At the HSE06 level, Mg on Hf's site next to Sc on Hf's site in HfO2 [Pca21] (charge 0, spin 1/2, about C1 symmetry, nucleus: Hf with 7 O at 2.07 to 2.23 Å, 2.12 Å from the atom with the most spin) (remark: a lower, rearranged state exists; the electron may be partly the host's own; the isotropic part lacks core polarization) shows an A_iso(¹⁷⁷Hf) of -19.9 MHz and a dipolar ¹⁷⁷Hf hyperfine coupling constant T (A∥ = a_iso + 2T) of -0.72 MHz.